r2SCAN+D3(BJ) predicts that a neutral S vacancy (site 3 of 7) in TiHf<sub>3</sub>S<sub>7</sub>Se (Cm) (36-atom cell) has a net spin magnetic moment per cell of 2 Bohr magnetons and a largest on-site spin moment of 0.596 Bohr magnetons.
r2SCAN+D3(BJ)-ATM predicts that a neutral Ca vacancy (site 1 of 2) in Ca2ZrSnN4 (P2/m) (32-atom cell) (remark: doubtful: the moment doesn't fit the electron count, so bands are partly filled on this k-mesh) has a net spin magnetic moment per cell of 1.778 Bohr magnetons and a largest on-site spin moment of 0.288 Bohr magnetons.
r2SCAN predicts that a neutral Mg vacancy in MgCd2ZnSe4 (P-42m) (32-atom cell) (remark: doubtful: the moment doesn't fit the electron count, so bands are partly filled on this k-mesh) has a net spin magnetic moment per cell of 0.889 Bohr magnetons and a largest on-site spin moment of 0.111 Bohr magnetons.
HSE06+D3(BJ) gives a neutral Ga-on-Se antisite (site 1 of 3) in InGa3Se3S (R3m) (32-atom cell) (remark: doubtful) a net spin magnetic moment per cell of 0.000 Bohr magnetons and a largest on-site spin moment of 0.000 Bohr magnetons.
r2SCAN predicts that a neutral S vacancy in EuRbS<sub>2</sub>O<sub>8</sub> (C2/c) (48-atom cell) has a net spin magnetic moment per cell of 26 Bohr magnetons and a largest on-site spin moment of 6.239 Bohr magnetons.
r2SCAN predicts that a neutral In vacancy (site 4 of 4) in In4Ga2AlP7 (R3m) (42-atom cell) (remark: doubtful: the moment doesn't fit the electron count, so bands are partly filled on this k-mesh) has a net spin magnetic moment per cell of 1.694 Bohr magnetons and a largest on-site spin moment of 0.467 Bohr magnetons.
r2SCAN predicts that neutral interstitial Al in WSnAl<sub>2</sub>O<sub>8</sub> (Cm) (36-atom cell) (remark: doubtful) has a net spin magnetic moment per cell of 0.000 Bohr magnetons and a largest on-site spin moment of 0.000 Bohr magnetons.
PBEsol+SOC predicts that a neutral Rb interstitial in Rb2LiVO4 (Cmc21) (32-atom cell) has a net spin magnetic moment per cell of 1 Bohr magnetons, a largest on-site spin moment of 0.636 Bohr magnetons and a largest absolute orbital contribution to an atom's magnetic moment of 0.026 Bohr magnetons.
PBEsol gives Cl substituting for S in AgInGeS4 (I-4) (1 in 20) a net spin magnetic moment per cell of 1 Bohr magnetons and a largest on-site spin moment of 0.205 Bohr magnetons.
EV93 gives Pb incorporated on the Ga sublattice in hexagonal GaYO<sub>3</sub> (P6<sub>3</sub>cm) (1 in 6) a net spin magnetic moment per cell of 1.009 Bohr magnetons and a largest on-site spin moment of 0.241 Bohr magnetons.
r2SCAN+rVV10 gives Fe incorporated on the Pd sublattice in PdSiS<sub>3</sub> (C2/m) (1 in 6) a net spin magnetic moment per cell of 4 Bohr magnetons and a largest on-site spin moment of 3.453 Bohr magnetons.
HSE06 gives Na incorporated on the Ga sublattice in zinc blende GaSb (F-43m) (1 in 16) (remark: doubtful) a net spin magnetic moment per cell of 0.250 Bohr magnetons and a largest on-site spin moment of 0.026 Bohr magnetons.
PBEsol gives a neutral Co vacancy (next to 3 Al and 9 Co) in Co5Al (P-62m) (36-atom cell) (remark: doubtful) a net spin magnetic moment per cell of 37.67 Bohr magnetons.
PBEsol predicts that Cd incorporated on the Tl sublattice in HfCuTlSe<sub>3</sub> (Cmcm) (25% Cd) (remark: doubtful) has a net spin magnetic moment per cell of 0.480 Bohr magnetons and a largest on-site spin moment of 0.120 Bohr magnetons.
PBEsol+SOC predicts that Nb incorporated on the Zn sublattice in chalcopyrite ZnSiAs<sub>2</sub> (6.25% Nb) has a net spin magnetic moment per cell of 0.999 Bohr magnetons, a largest on-site spin moment of 0.581 Bohr magnetons and a largest absolute orbital contribution to an atom's magnetic moment of 0.033 Bohr magnetons.
r2SCAN predicts that Si incorporated on the Ga sublattice (site 1 of 3) in GaMn (R-3m) (1 in 13) (remark: doubtful) has a net spin magnetic moment per cell of 35.42 Bohr magnetons.